First-principles data

amorphous Al2O3 surface bearing 7.2 OH groups per nm², reaction C5H9O2* + H2 → tBuCOOH + H* at a full inhibitor layer of pivalic acid (bound by tBuCOOH + OH* → C5H9O2* + H2O; 3.6 per nm²), 1.11 nm² cell
functional: r2SCAN+rVV10
remark: one patch of a glass that a learned potential made; the slab has a lower form
H–O separation at the saddle point for the bond that forms: 1.29 Å
H–Al separation at the saddle point for the bond that forms: 1.81 Å
H-H separation in the transition state, bond broken in the reaction: 0.94 Å
O–Al separation at the saddle point for the bond that breaks: 1.93 Å
lower limit on the imaginary-mode wavenumber at the TS: 411 1/cm
ZPE correction to E_TS (reference: separated reactants): 0.18 eV

amorphous HfO2 surface bearing 6.7 OH groups per nm², reaction C5H13O3Si* + H* → C5H14O3Si at a full inhibitor layer of trimethoxy(propyl)silane (bound by Si(nPr)(OMe)3 + H* → SiC5H13O2* + CH4O; 2.5 per nm²), 1.19 nm² cell
functional: r2SCAN+rVV10
remark: one patch of a glass that a learned potential made
H–O separation at the saddle point for the bond that forms: 1.17 Å
O–H separation at the saddle point for the bond that breaks: 1.25 Å
shorter of the two scissile oxygen–hafnium bond distances at the transition state: 2.57 Å
oxygen–hafnium distance in the transition state for the longer of the two such bonds broken in the reaction: 3.75 Å
lower limit on the imaginary-mode wavenumber at the TS: 395 1/cm
zero-point energy correction to the activation energy: -0.13 eV

amorphous SiO2 with 4.1 OH per nm², reaction O-H* + SiHMe(OEt)2 → O-SiHMe(OEt)* + EtOH (first ligand exchange), 1.45 nm² cell
functional: r2SCAN+rVV10
remark: one patch of a glass that a learned potential made
TS distance between the H and O atoms that become bonded: 1.12 Å
TS distance between the Si and O atoms that become bonded: 2.07 Å
transition-state interatomic distance of the O–H bond broken in the reaction: 1.31 Å
transition-state interatomic distance of the Si–O bond broken in the reaction: 1.79 Å
lower bound on ν‡ (imaginary mode, absolute value): 617 1/cm